Relaxed structures from a DFT study of these cases:
- an O vacancy with added 2 F near the interface of SiO2 on GaN(1-100)
- an O vacancy near the interface of SiO2 on GaN(1-100)

They can include metastable forms and reference structures, such as a clean host or a free molecule. Learned potentials proposed many of the starting structures, and made any amorphous part.

A periodic cell (F2Ga80H4N80O69Si35), relaxed in r2SCAN:
270
Lattice="12.7344 0 0 0 10.3688 0 -0.7418 0.9081 25.2844" pbc="T T T"
N 10.89 4.703 0.416
Ga 10.908 2.729 0.589
N 4.572 4.85 0.625
Ga 1.394 8.05 0.608
N 1.466 10.04 0.598
Ga 1.405 2.802 0.685
N 7.707 4.615 0.689
N 1.396 4.754 0.668
Ga 10.934 7.938 0.652
Ga 7.739 8.023 0.69
N 10.852 9.891 0.65
Ga 4.595 2.892 0.801
Ga 4.552 8.069 0.805
N 4.624 10.023 0.825
Ga 7.734 2.705 0.945
N 7.7 9.993 0.899
Ga 12.522 0.242 1.496
Ga 9.333 5.366 1.542
Ga 12.481 5.428 1.469
N 12.514 2.193 1.573
Ga 6.169 5.433 1.65
Ga 2.968 5.487 1.595
N 9.341 7.315 1.624
N 12.551 7.38 1.588
Ga 9.348 0.216 1.723
Ga 2.988 0.29 1.691
N 2.984 2.24 1.682
N 9.407 2.16 1.724
N 2.922 7.429 1.674
N 6.162 7.377 1.683
Ga 6.151 0.274 1.835
N 6.114 2.213 1.832
N 12.506 4.791 3.348
Ga 12.513 2.829 3.413
N 2.973 4.817 3.434
N 9.346 4.78 3.417
Ga 12.534 8.012 3.423
N 12.532 9.976 3.373
Ga 9.375 2.828 3.52
Ga 2.97 2.861 3.502
N 6.154 4.809 3.492
Ga 2.943 8.032 3.502
Ga 6.161 8.006 3.522
Ga 9.352 7.975 3.463
N 9.353 9.933 3.525
N 2.97 9.989 3.498
Ga 6.152 2.86 3.607
N 6.152 9.955 3.608
Ga 1.353 5.434 4.339
Ga 10.946 5.425 4.343
Ga 10.966 0.228 4.378
Ga 1.356 0.255 4.37
N 1.36 2.211 4.378
N 7.778 2.195 4.449
N 10.965 2.185 4.409
Ga 7.769 5.428 4.394
Ga 4.55 5.45 4.401
N 1.358 7.386 4.413
N 4.542 7.395 4.424
N 7.764 7.372 4.42
N 10.959 7.374 4.385
Ga 7.773 0.235 4.453
Ga 4.544 0.255 4.456
N 4.54 2.209 4.457
Ga 1.366 2.841 6.218
Ga 10.946 2.836 6.235
N 1.367 4.797 6.192
N 4.562 4.803 6.239
N 7.76 4.794 6.239
N 10.937 4.792 6.196
Ga 1.374 8.023 6.25
Ga 10.959 8.014 6.23
N 1.373 9.979 6.211
N 10.956 9.968 6.219
Ga 7.772 2.841 6.273
Ga 4.557 2.851 6.273
Ga 4.549 8.025 6.267
Ga 7.761 8.017 6.256
N 4.552 9.975 6.272
N 7.763 9.97 6.276
N 2.955 2.201 7.146
Ga 2.955 5.44 7.139
Ga 12.518 5.431 7.144
N 9.368 7.38 7.15
N -0.211 2.195 7.155
N 6.166 2.206 7.168
N 9.364 2.201 7.184
Ga 6.162 5.436 7.163
Ga 9.36 5.429 7.157
N -0.196 7.383 7.199
N 2.957 7.391 7.203
N 6.151 7.387 7.168
Ga -0.202 10.609 7.154
Ga 2.953 10.614 7.158
Ga 6.155 10.617 7.16
Ga 9.37 10.614 7.154
Ga -0.219 2.84 8.981
Ga 2.965 2.846 8.965
Ga 9.357 2.848 9.024
Ga 6.173 2.856 8.994
N -0.225 4.795 8.983
N 2.96 4.801 8.971
N 6.158 4.807 9.012
N 9.355 4.796 9.001
Ga 6.148 8.026 9.005
Ga 9.377 8.026 8.979
N -0.2 9.964 8.985
N 2.968 9.971 8.987
N 6.151 9.979 8.984
N 9.363 9.983 8.984
Ga -0.179 8.014 9.054
Ga 2.961 8.024 9.062
N 1.38 2.165 9.851
N 4.57 2.205 9.875
N 7.751 2.224 9.948
Ga 1.364 5.439 9.903
Ga 7.769 5.421 9.938
Ga 4.544 5.452 9.91
N 7.77 7.373 9.855
N 10.951 7.375 9.937
Ga 1.386 10.577 9.919
Ga 4.558 10.611 9.901
Ga 7.75 10.637 9.867
Ga 10.955 10.623 9.906
N 10.945 2.214 9.953
Ga 10.936 5.421 9.97
N 4.56 7.402 9.986
N 1.405 7.388 10.081
Ga 1.378 2.841 11.628
Ga 7.791 8.048 11.639
Ga 4.569 2.886 11.664
N 1.353 4.767 11.688
N 4.501 4.842 11.745
N 1.402 9.932 11.745
N 4.552 9.98 11.722
N 7.739 9.996 11.666
N 10.952 9.965 11.714
Ga 7.74 2.86 11.802
Ga 10.967 2.882 11.798
N 7.772 4.797 11.798
N 10.926 4.822 11.819
Ga 4.609 8.043 11.845
Ga 10.951 8.014 11.758
Ga 1.392 8.019 12.012
N 2.973 2.222 12.523
N -0.135 2.108 12.619
N 9.355 2.172 12.65
N 6.278 7.359 12.618
N 9.324 7.442 12.649
Ga 6.158 10.568 12.646
Ga 9.342 10.608 12.585
N 6.115 2.16 12.707
Ga 6.137 5.402 12.674
Ga 2.852 5.511 12.687
Ga -0.198 10.522 12.685
Ga 2.974 10.574 12.694
Ga 9.35 5.457 12.808
Ga -0.149 5.382 12.866
N -0.285 7.363 12.865
N 3.177 7.444 13.103
H 9.363 2.444 13.636
F 1.43 5.792 13.989
Si 2.976 2.672 14.173
O 12.206 4.21 14.25
F 3.234 4.292 14.205
O 5.96 4.407 14.198
O 6.104 9.582 14.183
O 9.202 9.806 14.185
H 2.864 10.379 14.204
Si -0.007 2.716 14.252
Si 5.827 2.824 14.32
Si 6.406 8.013 14.258
Si 9.243 8.208 14.253
O -0.153 9.606 14.267
Si 12.174 8.075 14.5
O 9.266 5.112 14.598
O 4.358 2.243 14.845
O 1.533 2.487 14.815
Si 3.676 7.504 14.897
O 7.853 7.666 14.912
O 10.626 7.771 14.939
O 5.259 7.124 14.963
O 11.795 1.728 15.11
O 6.793 2.189 15.407
O 3.682 8.937 15.694
O 0.173 7.376 15.753
O 2.991 6.409 15.875
Si 9.287 4.674 16.14
O 10.173 3.331 16.293
Si 11.277 2.218 16.553
O 7.834 4.192 16.666
Si 7.227 2.723 16.875
O 8.132 1.474 17.292
O 9.768 5.734 17.264
Si 3.91 9.191 17.299
O 10.696 0.951 17.358
O -0.217 2.861 17.353
Si 0.13 7.577 17.367
Si 2.845 6.42 17.502
O 0.44 9.156 17.552
O 2.817 10.336 17.657
O 1.289 6.58 17.916
O 6.12 2.925 18.019
O 3.638 7.746 17.994
O 5.309 9.649 18.002
Si 9.341 1.076 18.234
O 3.481 5.116 18.214
O 11.525 7.283 18.207
Si 1.441 10.022 18.458
Si 10.168 6.507 18.621
Si 0.373 2.558 18.823
O 9.041 10.046 18.901
O 0.764 1.006 18.96
O 1.634 3.495 18.996
O 8.967 7.5 19.071
O 9.519 2.297 19.284
Si 3.078 4.028 19.361
Si 5.688 2.547 19.524
O 4.095 2.786 19.483
Si 5.649 9.84 19.606
O 1.827 9.081 19.689
O 6.053 1.017 19.858
Si 8.568 8.853 19.852
O 12.031 2.931 19.952
O 10.447 5.599 19.958
O 6.948 8.947 20.044
Si 10.61 2.395 20.48
O 4.326 9.549 20.52
O 6.401 3.433 20.69
O 3.036 4.681 20.831
Si 2.913 8.789 20.829
O 3.273 7.233 20.876
O 10.816 0.884 20.983
O 8.144 5.362 21.145
O 5.426 5.801 21.203
O 9.433 9.003 21.237
Si 9.743 5.082 21.333
O 10.031 3.492 21.509
Si 6.669 4.798 21.516
Si 3.829 5.889 21.518
O 12.067 8.981 21.776
Si 10.697 9.869 21.809
O 2.073 9.149 22.154
O 10.34 5.76 22.712
Si 0.589 9.293 22.792
O 6.684 4.68 23.142
O 3.451 5.822 23.103
O 0.316 10.882 23.111
O 10.527 10.388 23.328
O 2.633 0.904 23.842
O 8.217 11.052 23.819
O 8.263 6.601 23.939
O 5.433 11.09 23.884
Si 9.869 6.464 24.104
O 5.623 6.818 24.113
Si 6.89 5.848 24.237
O 0.551 8.434 24.157
Si 9.753 1.028 24.287
Si 1.097 1.298 24.258
O 10.112 2.591 24.362
O 0.789 2.861 24.364
Si 4.032 6.638 24.361
O 10.437 7.922 24.372
Si 6.867 1.184 24.541
Si 4.034 1.315 24.499
O 4.082 2.912 24.542
O 3.482 8.123 24.517
H 7.042 8.73 24.467
O 6.967 2.757 24.66
H 0.686 6.002 24.986

A periodic cell (F2Ga80H4N80O69Si35), relaxed in r2SCAN:
270
Lattice="12.7344 0 0 0 10.3688 0 -0.7418 0.9081 25.2844" pbc="T T T"
N 10.898 4.71 0.408
Ga 10.912 2.738 0.59
N 4.581 4.853 0.638
Ga 10.94 7.942 0.64
Ga 1.4 8.05 0.603
N 10.859 9.897 0.643
N 1.471 10.039 0.595
Ga 1.412 2.802 0.678
N 7.717 4.624 0.699
N 1.404 4.756 0.666
Ga 7.746 8.026 0.693
Ga 4.601 2.894 0.801
Ga 4.557 8.072 0.809
N 4.629 10.026 0.828
Ga 7.74 2.711 0.945
N 7.706 9.994 0.904
Ga 12.528 0.246 1.491
Ga 9.345 5.373 1.541
Ga 12.488 5.432 1.464
N 12.52 2.197 1.57
Ga 2.973 5.491 1.598
N 9.351 7.321 1.623
N 12.554 7.384 1.585
Ga 9.356 0.221 1.721
Ga 2.992 0.293 1.689
N 2.988 2.244 1.682
N 9.413 2.166 1.725
Ga 6.177 5.438 1.658
N 2.926 7.432 1.677
N 6.168 7.382 1.688
Ga 6.156 0.278 1.837
N 6.119 2.218 1.833
N 12.513 4.798 3.347
Ga 12.519 2.835 3.411
N 2.978 4.822 3.438
N 9.357 4.787 3.416
Ga 12.538 8.018 3.421
N 12.536 9.982 3.372
Ga 9.381 2.834 3.518
Ga 2.974 2.866 3.501
N 6.161 4.814 3.498
Ga 2.949 8.038 3.504
Ga 6.167 8.013 3.525
Ga 9.36 7.982 3.462
N 9.36 9.94 3.525
N 2.974 9.995 3.499
Ga 6.157 2.865 3.607
N 6.157 9.961 3.611
Ga 1.359 5.442 4.34
Ga 10.954 5.432 4.344
Ga 10.972 0.235 4.378
Ga 1.36 0.262 4.369
N 1.364 2.218 4.378
N 7.784 2.2 4.447
N 10.971 2.193 4.41
Ga 7.779 5.436 4.39
Ga 4.554 5.457 4.403
N 1.362 7.393 4.415
N 4.548 7.402 4.428
N 7.773 7.38 4.422
N 10.964 7.382 4.39
Ga 7.779 0.241 4.452
Ga 4.548 0.261 4.457
N 4.544 2.216 4.458
Ga 10.948 2.845 6.234
Ga 1.371 2.851 6.216
N 1.373 4.807 6.195
N 4.568 4.811 6.242
N 7.772 4.801 6.232
N 10.947 4.801 6.199
Ga 10.961 8.023 6.234
N 1.378 9.988 6.213
N 10.96 9.977 6.223
Ga 7.775 2.847 6.269
Ga 4.561 2.857 6.273
Ga 1.38 8.032 6.251
Ga 4.557 8.033 6.27
Ga 7.768 8.025 6.26
N 4.555 9.983 6.276
N 7.769 9.977 6.276
N 2.958 2.211 7.147
Ga -0.208 5.444 7.147
Ga 2.961 5.45 7.141
N -0.207 2.208 7.152
N 6.171 2.211 7.165
N 9.364 2.209 7.183
Ga 6.176 5.445 7.15
Ga 9.366 5.439 7.153
N -0.193 7.394 7.201
N 2.963 7.401 7.206
N 6.16 7.395 7.174
N 9.371 7.391 7.166
Ga -0.196 10.621 7.155
Ga 2.957 10.624 7.162
Ga 6.161 10.623 7.162
Ga 9.373 10.621 7.157
Ga -0.221 2.855 8.973
Ga 2.969 2.858 8.966
Ga 6.177 2.857 8.993
Ga 9.345 2.855 9.02
N -0.21 4.811 8.996
N 2.968 4.815 8.98
N 6.186 4.809 8.989
N 9.363 4.804 8.995
Ga 6.156 8.034 9.016
Ga 9.373 8.036 9
N -0.19 9.984 8.989
N 2.968 9.985 8.993
N 6.159 9.984 8.985
N 9.364 9.991 8.99
Ga -0.172 8.034 9.052
Ga 2.971 8.037 9.066
N 1.375 2.198 9.853
N 4.571 2.2 9.866
N 10.939 2.219 9.935
Ga 7.78 5.433 9.939
Ga 1.378 5.479 9.91
Ga 4.583 5.453 9.877
N 7.768 7.386 9.892
N 10.961 7.386 9.95
Ga 1.392 10.602 9.934
Ga 4.564 10.609 9.903
Ga 7.751 10.643 9.879
Ga 10.959 10.627 9.904
N 7.746 2.233 9.962
Ga 10.936 5.435 9.951
N 4.572 7.404 9.995
N 1.404 7.422 10.071
Ga 1.359 2.89 11.62
Ga 4.568 2.854 11.661
N 1.389 4.849 11.733
N 4.592 4.796 11.688
Ga 7.768 8.047 11.694
N 4.557 9.986 11.726
N 7.741 9.997 11.676
N 10.966 9.97 11.716
Ga 7.71 2.886 11.822
Ga 10.932 2.875 11.765
N 7.793 4.826 11.788
N 10.916 4.819 11.806
Ga 10.97 8.02 11.773
N 1.404 9.973 11.765
Ga 4.583 8.053 11.87
Ga 1.426 8.049 12.01
N 2.941 2.248 12.508
N -0.175 2.158 12.602
N 9.334 2.18 12.637
Ga 3.034 5.53 12.571
Ga 9.343 10.615 12.58
N 6.081 2.159 12.731
Ga 6.159 5.429 12.718
N 6.244 7.389 12.728
N 9.343 7.449 12.671
Ga -0.195 10.554 12.692
Ga 2.987 10.595 12.718
Ga 6.159 10.577 12.658
Ga -0.209 5.387 12.757
Ga 9.344 5.464 12.827
N -0.226 7.338 12.898
N 3.05 7.446 13.021
H 9.377 2.45 13.622
Si 2.816 2.743 14.141
F 2.449 4.337 14.109
F 4.289 5.734 14.115
Si -0.019 2.745 14.237
O 6.357 4.366 14.184
O 6.184 9.662 14.221
O 9.274 9.832 14.19
H 3.033 10.416 14.233
Si 5.824 2.881 14.334
O -0.2 4.331 14.254
Si 9.296 8.236 14.272
O -0.157 9.623 14.27
Si 6.448 8.092 14.374
Si 12.214 8.082 14.515
O 9.484 5.028 14.595
O 1.451 2.218 14.791
O 4.249 2.704 14.804
Si 3.771 7.255 14.943
O 7.924 7.702 14.942
O 11.59 1.922 15.043
O 10.671 7.778 14.957
O 5.392 7.344 15.299
O 6.526 2.066 15.506
O 0.228 7.344 15.737
O 3.506 8.764 15.665
O 2.916 6.286 15.944
Si 9.337 4.679 16.16
O 7.905 4.02 16.465
Si 11.351 2.283 16.603
O 10.412 3.564 16.634
Si 7.228 2.628 16.847
O 8.199 1.395 17.148
O 0.045 2.663 17.246
Si 3.838 9.092 17.239
O 9.501 5.85 17.259
O 10.748 1.023 17.404
Si 0.093 7.526 17.362
Si 2.784 6.359 17.56
O 0.347 9.111 17.581
O 2.75 10.243 17.627
O 5.237 9.596 17.946
O 1.225 6.533 17.962
O 3.605 7.676 18.017
O 6.305 2.947 18.118
O 11.455 7.198 18.126
Si 9.336 1.041 18.198
O 3.418 5.067 18.288
Si 1.402 9.935 18.471
Si 10.086 6.495 18.613
Si 0.413 2.453 18.808
O 9.053 9.986 18.82
O 0.775 0.91 19.069
O 1.629 3.4 19.15
O 8.943 7.483 19.169
O 9.368 2.213 19.319
O 4.139 2.748 19.431
Si 3.083 3.958 19.423
Si 5.598 9.793 19.544
Si 5.728 2.511 19.555
O 11.909 2.904 19.721
O 1.794 8.952 19.668
O 6.029 0.959 19.82
O 10.414 5.554 19.919
Si 8.539 8.872 19.852
O 6.917 8.937 20
Si 10.562 2.367 20.411
O 4.29 9.489 20.479
O 6.37 3.358 20.789
Si 2.89 8.716 20.808
O 10.866 0.884 20.942
O 3.095 4.582 20.906
O 3.254 7.161 20.894
O 8.139 5.294 21.154
O 5.442 5.774 21.221
O 9.389 9.081 21.24
Si 9.743 5.05 21.316
O 10.07 3.467 21.481
Si 3.846 5.839 21.548
Si 6.666 4.753 21.552
O 12.045 8.974 21.779
Si 10.694 9.892 21.796
O 2.059 9.12 22.13
O 10.332 5.749 22.694
Si 0.582 9.28 22.781
O 3.468 5.8 23.133
O 0.328 10.871 23.103
O 6.682 4.679 23.179
O 10.536 10.426 23.31
O 2.641 0.895 23.84
O 8.22 11.053 23.822
O 8.268 6.609 23.936
O 5.438 11.086 23.888
Si 9.875 6.465 24.088
O 5.63 6.835 24.128
O 0.55 8.429 24.154
Si 9.755 1.043 24.282
Si 1.104 1.29 24.251
Si 6.896 5.862 24.25
O 10.103 2.608 24.361
O 0.794 2.854 24.36
Si 4.04 6.641 24.375
O 10.441 7.926 24.356
Si 6.871 1.181 24.545
Si 4.039 1.314 24.5
O 4.082 2.91 24.543
O 3.479 8.122 24.524
H 7.052 8.736 24.47
O 6.969 2.753 24.667
H 0.697 6.007 24.986

A periodic cell (F2Ga80H4N80O69Si35, charge +1, net moment 1 μB), relaxed in r2SCAN:
270
Lattice="12.7344 0 0 0 10.3688 0 -0.7418 0.9081 25.2844" pbc="T T T"
N 10.904 4.712 0.419
Ga 10.917 2.738 0.594
N 4.583 4.851 0.648
Ga 1.404 8.046 0.609
N 10.866 9.896 0.64
N 1.476 10.036 0.605
Ga 1.417 2.799 0.69
N 7.722 4.622 0.718
N 1.408 4.752 0.679
Ga 10.944 7.942 0.651
Ga 7.749 8.025 0.703
Ga 4.604 2.89 0.808
Ga 4.56 8.073 0.825
N 4.633 10.024 0.839
Ga 7.744 2.707 0.948
N 7.709 9.993 0.912
Ga 12.532 0.241 1.494
Ga 12.492 5.428 1.473
N 12.523 2.191 1.577
Ga 9.351 5.37 1.553
Ga 2.977 5.485 1.609
N 9.356 7.317 1.634
N 12.559 7.379 1.594
Ga 9.362 0.215 1.723
Ga 2.995 0.287 1.699
N 2.993 2.237 1.692
N 9.418 2.16 1.729
Ga 6.179 5.433 1.67
N 2.927 7.426 1.688
N 6.171 7.376 1.7
Ga 6.16 0.274 1.845
N 6.123 2.213 1.84
Ga 12.524 2.823 3.415
N 9.361 4.775 3.43
N 12.518 4.786 3.358
Ga 12.543 8.007 3.427
N 12.541 9.971 3.379
Ga 9.386 2.822 3.521
Ga 2.979 2.854 3.509
N 2.982 4.81 3.451
N 6.163 4.803 3.512
Ga 2.951 8.026 3.513
Ga 6.17 8.002 3.534
Ga 9.364 7.972 3.469
N 9.365 9.929 3.529
N 2.978 9.982 3.51
Ga 6.161 2.853 3.612
N 6.16 9.95 3.621
Ga 1.362 5.427 4.347
Ga 1.364 0.247 4.374
Ga 10.977 0.221 4.38
N 1.368 2.203 4.388
N 10.975 2.178 4.416
Ga 4.558 5.442 4.412
Ga 7.782 5.422 4.397
Ga 10.96 5.418 4.351
N 1.365 7.378 4.427
N 4.551 7.387 4.44
N 7.776 7.365 4.432
N 10.97 7.367 4.399
Ga 4.551 0.246 4.464
Ga 7.784 0.226 4.454
N 4.549 2.201 4.468
N 7.789 2.185 4.451
Ga 1.376 2.83 6.22
Ga 10.954 2.825 6.234
N 1.377 4.786 6.208
N 7.773 4.781 6.247
N 10.952 4.781 6.214
Ga 10.968 8.004 6.236
N 1.381 9.968 6.223
N 10.964 9.957 6.23
Ga 4.565 2.836 6.278
Ga 7.782 2.827 6.266
N 4.57 4.79 6.259
Ga 1.383 8.013 6.257
Ga 4.558 8.013 6.276
Ga 7.771 8.006 6.263
N 4.558 9.962 6.286
N 7.772 9.956 6.283
Ga 2.963 5.425 7.148
N -0.203 2.184 7.16
N 2.962 2.188 7.158
N 6.18 2.188 7.166
N 9.37 2.186 7.185
Ga -0.202 5.421 7.153
Ga 6.177 5.422 7.159
Ga 9.37 5.417 7.156
N -0.187 7.371 7.217
N 2.964 7.377 7.222
N 6.16 7.371 7.184
N 9.378 7.367 7.168
Ga -0.194 10.598 7.158
Ga 2.96 10.601 7.167
Ga 6.165 10.599 7.164
Ga 9.376 10.598 7.156
Ga -0.219 2.828 8.974
Ga 2.975 2.821 8.973
Ga 6.194 2.83 8.982
Ga 9.355 2.827 9.012
N -0.204 4.784 9.013
N 2.967 4.78 8.997
N 6.183 4.784 9.015
N 9.365 4.777 9.009
Ga 6.159 8.006 9.015
Ga 9.381 8.01 8.989
N -0.192 9.956 8.999
N 2.969 9.959 9.008
N 6.16 9.954 8.995
N 9.365 9.964 8.995
Ga -0.171 8.009 9.059
Ga 2.969 8.014 9.069
N 1.372 2.172 9.864
N 4.597 2.173 9.855
N 10.942 2.191 9.937
Ga 1.382 5.438 9.917
Ga 4.573 5.424 9.881
Ga 7.784 5.402 9.943
N 7.778 7.351 9.879
Ga 1.389 10.572 9.939
Ga 4.568 10.578 9.914
Ga 7.753 10.613 9.877
Ga 10.956 10.6 9.906
N 7.76 2.202 9.959
Ga 10.94 5.412 9.951
N 4.562 7.369 10.006
N 10.964 7.361 9.962
N 1.412 7.377 10.1
Ga 1.356 2.862 11.648
Ga 4.607 2.824 11.655
N 4.568 4.78 11.727
Ga 7.792 8.029 11.659
N 4.557 9.931 11.742
N 10.956 9.949 11.728
N 7.739 9.972 11.683
Ga 7.745 2.827 11.809
Ga 10.933 2.844 11.755
N 1.386 4.82 11.775
N 7.798 4.769 11.818
N 10.922 4.791 11.81
Ga 10.96 8.005 11.776
N 1.387 9.911 11.767
Ga 4.606 8.012 11.859
Ga 1.394 8.006 12.009
N 2.97 2.083 12.232
N -0.177 2.142 12.602
Ga 3.001 5.455 12.571
N 6.27 7.329 12.643
Ga 9.34 10.577 12.603
N 6.132 2.131 12.736
N 9.354 2.142 12.651
Ga 6.177 5.383 12.676
N 9.337 7.42 12.67
Ga -0.2 10.533 12.689
Ga 6.158 10.526 12.673
Ga 2.973 10.588 12.714
Ga -0.227 5.384 12.767
Ga 9.36 5.443 12.819
N -0.238 7.326 12.923
N 3.116 7.323 13.155
H 9.395 2.425 13.633
Si -0.013 2.76 14.213
O 5.913 4.417 14.204
O 6.112 9.543 14.214
O 9.178 9.777 14.204
H 2.892 10.304 14.198
Si 5.724 2.838 14.298
O -0.117 4.351 14.269
F 2.762 4.472 14.318
Si 6.397 7.972 14.29
Si 9.241 8.181 14.279
O -0.212 9.631 14.28
O 4.147 2.393 14.504
Si 12.17 8.089 14.531
O 9.534 5.042 14.587
O 1.48 2.277 14.704
Si 3.657 7.467 14.946
O 7.854 7.598 14.916
O 11.607 1.953 15.041
O 5.239 7.09 14.995
O 10.63 7.761 14.967
Si 2.82 3.024 15.083
O 6.386 2.149 15.566
O 3.662 8.922 15.692
O 0.213 7.4 15.76
O 2.921 6.401 15.92
Si 9.354 4.706 16.154
O 7.887 4.075 16.357
Si 11.365 2.31 16.605
F 2.932 3.317 16.601
O 10.408 3.58 16.639
Si 7.221 2.706 16.837
O 8.228 1.484 17.068
O 0.068 2.693 17.23
O 9.507 5.866 17.262
Si 3.873 9.22 17.299
O 10.757 1.048 17.397
Si 0.086 7.599 17.385
Si 2.801 6.457 17.57
O 0.353 9.182 17.602
O 2.743 10.337 17.625
O 1.243 6.618 17.959
O 3.623 7.778 17.997
O 5.26 9.706 17.997
O 11.448 7.251 18.131
Si 9.323 1.089 18.16
O 6.384 3.029 18.16
O 3.447 5.202 18.331
Si 1.405 10.012 18.497
Si 10.078 6.537 18.617
Si 0.427 2.533 18.809
O 8.987 10.036 18.761
O 0.798 0.994 19.093
O 1.629 3.505 19.14
O 8.924 7.533 19.133
O 9.363 2.245 19.294
O 4.156 2.828 19.368
Si 3.098 4.038 19.416
Si 5.739 2.588 19.57
Si 5.614 9.87 19.608
O 11.894 2.972 19.682
O 1.827 9.022 19.671
Si 8.537 8.924 19.829
O 6.031 1.038 19.864
O 10.408 5.612 19.927
O 6.921 8.995 20.033
Si 10.56 2.408 20.386
O 4.299 9.545 20.517
O 6.351 3.428 20.812
Si 2.901 8.758 20.832
O 10.893 0.928 20.911
O 3.132 4.617 20.913
O 3.262 7.2 20.879
O 8.141 5.346 21.166
O 5.459 5.85 21.249
O 9.416 9.133 21.19
Si 9.743 5.088 21.323
O 10.063 3.501 21.458
Si 6.669 4.814 21.576
Si 3.859 5.889 21.558
O 12.056 9.005 21.763
Si 10.714 9.937 21.77
O 2.057 9.134 22.146
O 10.338 5.766 22.704
Si 0.577 9.293 22.792
O 3.467 5.836 23.136
O 0.325 10.882 23.116
O 6.687 4.701 23.197
O 10.535 10.455 23.282
O 8.221 11.05 23.829
O 2.643 0.892 23.85
O 5.439 11.082 23.896
O 8.274 6.621 23.959
Si 9.881 6.475 24.102
O 5.633 6.847 24.156
O 0.541 8.434 24.157
Si 9.756 1.049 24.28
Si 1.109 1.293 24.264
Si 6.901 5.877 24.275
O 10.101 2.614 24.363
O 0.801 2.857 24.372
Si 4.041 6.652 24.392
O 10.448 7.937 24.365
Si 4.041 1.311 24.508
O 3.476 8.132 24.539
H 7.06 8.739 24.48
Si 6.872 1.18 24.552
O 4.084 2.907 24.551
O 6.968 2.753 24.669
H 0.702 6 24.997
